Computed values

Calculations on Pb at the Ga position (next to 1 In and 3 Se) in ordered In<sub>0.5</sub>Ga<sub>0.5</sub>Se [P-6m2] (1 in 12) with HSE06+D3(BJ) yield a theoretical gap between filled and empty levels of 0.181 eV and a largest spin moment on one atom of 0.119 μB.

Calculations on Pb at the Al position in ordered Ga<sub>0.5</sub>Al<sub>0.5</sub>O [R-3m] (14.3% Pb) with r2SCAN yield a theoretical gap between filled and empty levels of 0.000 eV.

Calculations on Ag at the Cd position (site 1 of 2) in ordered Mg<sub>0.5</sub>Cd<sub>0.25</sub>Zn<sub>0.25</sub>O [Pm] (1 in 4) with DD-PBE0 yield a theoretical gap between filled and empty levels of 1.802 eV, a net spin moment of the cell of 1 μB and a largest spin moment on one atom of 0.396 μB.

Calculations on a neutral native C interstitial in Si<sub>6</sub>C<sub>5</sub>Ge [C222] (72-atom cell) with r2SCAN yield a theoretical gap between filled and empty levels of 0.064 eV.

Calculations on N at the O position (site 1 of 2) in SrZnO<sub>2</sub> [Pna2<sub>1</sub>] (1 in 16) with GAM yield a theoretical gap between filled and empty levels of 0.820 eV.

With LDA, we obtain for Pb<sub>2</sub>CdSnTe<sub>4</sub> [P2/m] a theoretical gap between filled and empty levels of 0.000 eV.

With rVV10, we obtain for Zr<sub>3</sub>PTe<sub>14</sub> [P1] (close pair) a theoretical gap between filled and empty levels of 0.000 eV.

With PBEsol, we obtain for Sn at the As position in Rb<sub>5</sub>AgAs<sub>2</sub> [R-3m] (1 in 8) a theoretical gap between filled and empty levels of 0.000 eV.

Calculations on Sn substituting for Bi (site 1 of 4) in Bi8Te3 [R-3m] (12.5% Sn) with HSE06 yield a theoretical gap between filled and empty levels of 0.000 eV.

Calculations on NaLi<sub>2</sub>CrO<sub>4</sub> [I-42m] with r2SCAN0 yield a theoretical gap between filled and empty levels of 3.298 eV and a largest spin moment on one atom of 0.902 μB.

Calculations on Na at the Ag position (site 1 of 3) in Ag<sub>2</sub>SnSe<sub>3</sub> [Fdd2] (1 in 8) with HSE06 yield a theoretical gap between filled and empty levels of 0.511 eV.

With r2SCAN, we obtain for Sc<sub>3</sub>In<sub>3</sub>TiSe<sub>8</sub> [R-3m] a theoretical gap between filled and empty levels of 0.000 eV.

Calculations on Rh at the Nb position in monoclinic AlNbO<sub>4</sub> [C2/m] (1 in 6) with r2SCAN+D3(BJ)-ATM yield a theoretical gap between filled and empty levels of 0.869 eV.

Calculations on a neutral In vacancy (site 3 of 6) in In<sub>6</sub>GaP<sub>5</sub>As<sub>2</sub> [Cm] (42-atom cell) with HSE06 yield a theoretical gap between filled and empty levels of 0.000 eV.

With optB88-vdW, we obtain for S substituting for P (site 6 of 8) in InGaP2 [R3m] (12.5% S) a theoretical gap between filled and empty levels of 0.000 eV.

Calculations on a neutral Ga-on-Se antisite (site 1 of 3) in InGa3Se3S [R3m] (32-atom cell) with mBEEF (remark: doubtful: the moment doesn't fit the electron count, so bands are partly filled on this k-mesh) yield a theoretical gap between filled and empty levels of 0.000 eV.

With PBEsol, we obtain for ordered ZnS<sub>0.6</sub>Te<sub>0.4</sub> [R3m] a theoretical gap between filled and empty levels of 0.183 eV.

With HSE06, we obtain for Sn at the In position (site 5 of 5) in ordered In<sub>0.875</sub>Ga<sub>0.125</sub>Te [C2] (1 in 14) a theoretical gap between filled and empty levels of 0.000 eV.

With HSE12s, we obtain for ordered Ga<sub>0.75</sub>Al<sub>0.25</sub>As<sub>0.5</sub>Sb<sub>0.5</sub> [P1] a theoretical gap between filled and empty levels of 0.145 eV.

Calculations on a neutral monovacancy (site 2 of 2) in I [P2/c] (32-atom cell) with r2SCAN+D3(BJ) yield a theoretical gap between filled and empty levels of 0.072 eV.

Calculations on Al substituting for Hg (site 3 of 3) in Cd3Hg3S5Te [P3m1] (1 in 9) with r2SCAN yield a theoretical gap between filled and empty levels of 0.000 eV.

With LDA, we obtain for In at the Ca position in inverse perovskite Ca<sub>3</sub>SnO (1 in 21) a theoretical gap between filled and empty levels of 0.000 eV.

With HSE06, we obtain for Mo at the Cd position in chalcopyrite CdSnAs<sub>2</sub> (1 in 8) a theoretical gap between filled and empty levels of 0.034 eV.

With PBEsol, we obtain for Si at the Ga position (site 1 of 2) in ordered In<sub>0.5</sub>Ga<sub>0.5</sub>As [R3] (25% Si) a theoretical gap between filled and empty levels of 0.000 eV.